First-principles data

Al2GaRhSc3Sn2 (010) surface (No. 38), 6.0 Å slab by r2SCAN -> electron work function 3.96 eV
Al4MgPd3Y2 (No. 115), neutral Kr at an interstitial site, vs. pure elements, 30 atoms/cell by HSE06 (remark: doubtful: it includes the strain energy of another functional's geometry) -> defect formation energy 5.12 eV
Au2GaZr (110) surface (No. 225), 4.6 Å slab by GAM -> electronic DOS in a window of about ±0.2 eV centered on the Fermi energy 0.807 states/eV per atom
CuVO3 (Cm), (010) surface, 9.4 Å film by PBEsol -> surface energy 0.87 J/m2
Ca5CdCu2 (No. 69), Sr replacing Ca (9-fold site), 1 in every 20 substituted by HSE12s -> electronic DOS in a window of about ±0.4 eV centered on the Fermi energy 0.573 states/eV per atom
Ba2N2Ni (001) surface (No. 139), 18.9 Å slab by HSE06 -> total magnetic moment per atom 0.40 μ_B/atom
BaCuO4 (P-1) by HSE12s -> computed VBM–CBM gap 2.36 eV
Ag6Al5 (No. 8) by r2SCAN -> unit-cell parameter a 14.77 Å, lattice parameter b 2.916 Å, c lattice constant 8.424 Å